We ran PBEsol+D3(BJ) on the (110) surface of thortveitite-type Ca2As2O7 [C2/m] (16.6 Å film) (remark: doubtful: the cells may differ in a second way, such as a distortion that only some of them made, so their differences needn't come from the stated change) and found that its valence band maximum below the vacuum level is 6.5 eV.
When the AgAl(0 0 1) surface [Fd-3m] (4.0 Å slab) is calculated with r2SCAN, the nearest-neighbor distance averaged over all atoms is 2.781 Å, the slab thickness d between the centres of the outermost atoms is 1.990 Å and the shortest interatomic distance is 2.781 Å.
When Mg<sub>3</sub>Y<sub>3</sub>PtSi<sub>2</sub> [P-62m] is calculated with HSE06, the calculated energy band gap is 0.0 eV.
We ran HSE06 on an Au-for-Ta substitution (Au<sub>Ta</sub>) (6-fold site) in Ta<sub>4</sub>AlC<sub>3</sub> MAX phase (doped with 12.5% gold) and found that its density of states within about 0.4 eV of the Fermi energy is 0.258 states/eV per atom.
We ran PBEsol on the (001) surface of YRh4Ge2 [P42/mnm] (7.7 Å film) and found that its surface energy σ is 2.1 J m-2.
We ran vdW-DF-cx on a Cu-for-Nb substitution (Cu<sub>Nb</sub>) in NbS [P3m1] (1-in-18 replacement) (remark: doubtful: it includes the strain energy of another functional's geometry) and found that its substitution energy is 1.6 eV.
We ran PBEsol on a Zr-for-Ir substitution (Zr<sub>Ir</sub>) in A15 Ti<sub>3</sub>Ir (1-in-8 replacement) and found that its density of states within about 0.4 eV of the Fermi energy is 1.327 states/eV per atom.
We ran HSEsol on the Ta<sub>3</sub>Mo<sub>4</sub>Cr(1 1 0) surface [P4/mmm] (6.7 Å slab) and found that its calculated energy band gap is 0.0 eV.
We ran PBEsol on the Zn<sub>6</sub>S<sub>5</sub>Te(1 0 0) surface [C2] (17.4 Å slab) and found that its valence band maximum below the vacuum level is 5.6 eV.
We ran r2SCAN+D3(BJ) on a neutral vacancy on the Ag sublattice (V<sub>Ag</sub>) in ScAgTe<sub>2</sub> [P-42<sub>1</sub>m] (32-atom supercell) and found that its calculated widest gap in the density of states around E<sub>F</sub> is 0.559 eV and its calculated energy gap between occupied and unoccupied states is 0.000 eV.
When I substituting for Se (next to 3 Hf) in Hf3TiSe6Te2 [P2/m] (1 in 24) is calculated with rev-vdW-DF2, the density of states within about 0.4 eV of the Fermi energy is 0.361 states/eV per atom.
We ran LDA on an Au-for-Al substitution (Au<sub>Al</sub>) in Fe<sub>3</sub>Al [Fm-3m] (1-in-8 replacement) and found that its density of states within about 0.4 eV of the Fermi energy is 1.119 states/eV per atom, its spin polarization ratio near the Fermi energy is -28.95 %, its total spin moment per cell is 48.47 μB and its maximum site-projected spin moment is 2.376 μB.
When VSn<sub>2</sub>Se<sub>6</sub> [R-3] is calculated with r2SCAN+rVV10 (remark: doubtful: it includes the strain energy of another functional's geometry), the ΔE<sub>f</sub> is -0.5 eV/atom.
We ran LDA on Ti<sub>3</sub>Ni<sub>2</sub>AgAl<sub>15</sub> [Cm] (remark: doubtful: it includes the strain energy of another functional's geometry) and found that its alloy formation enthalpy from the R3m parent compounds TiNiAl<sub>5</sub> and TiAgAl<sub>5</sub> is 12.91 meV atom⁻¹.
We ran HSE06 on ordered InP<sub>0.25</sub>As<sub>0.5</sub>Sb<sub>0.25</sub> [I-4] and found that its calculated widest gap in the density of states around E<sub>F</sub> is 0.470 eV and its calculated energy gap between occupied and unoccupied states is 0.470 eV.
We ran PBEsol on Cs<sub>2</sub>AuCdO [P2<sub>1</sub>/m] and found that its elastic Debye temperature θ<sub>D</sub> is 86.39 K.
When a neutral Te interstitial in WMo3S7Te [Pm] (24-atom cell, from the pure elements) is calculated with rVV10 (remark: doubtful: the cells may differ in a second way, such as a distortion that only some of them made, so their differences needn't come from the stated change), the E<sub>f</sub> is 2.9 eV.
When TaPt<sub>2</sub>Se<sub>4</sub>STe [Cm] is calculated with r2SCAN+D3(BJ), the mean Se–neighbor distance (3 nearest neighbors) is 2.562 Å and the mean S–neighbor distance (3 nearest neighbors) is 2.465 Å.
When W<sub>2</sub>Ru<sub>2</sub>CuNi<sub>3</sub> [Fmmm] is calculated with RPA@r2SCAN, the alloy formation enthalpy from the P4/mmm parent compounds WRuNi<sub>2</sub> and WRuCu<sub>2</sub> is 11.64 meV atom⁻¹.
When ordered AuCuAl<sub>1.5</sub>In<sub>0.5</sub>Te<sub>4</sub> [C2] is calculated with LDA (remark: doubtful: it includes the strain energy of another functional's geometry), the alloy formation enthalpy from the I-4 parent compounds AuCuIn<sub>2</sub>Te<sub>4</sub> and AuCuAl<sub>2</sub>Te<sub>4</sub> is 5.434 meV atom⁻¹.
When a neutral Se self-interstitial (Se<sub>i</sub>) in Ga<sub>2</sub>Se<sub>3</sub> [C2/m] (in the gallium-rich limit, using a cell of 30 atoms) is calculated with rVV10, the E<sub>f</sub> is 1.6 eV.
We ran MACE-MPA-0 (machine-learned potential) on ScPd2Cu [I4/mmm] (remark: without LO-TO splitting) and found that its highest phonon wavenumber at q = 0 (without LO–TO splitting) is 206 cm^-1.
When the (010) surface of SnSi2Ge3 [Cmc21] (10.5 Å film, hydrogen-capped) is calculated with HSE12s, the calculated minimum direct band gap is 0.572 eV.
When the Rh<sub>3</sub>Cu(1 0 0) surface [I4/mmm] (7.5 Å slab) is calculated with HSE03, the E<sub>vac</sub> − E<sub>F</sub> is 5.1 eV.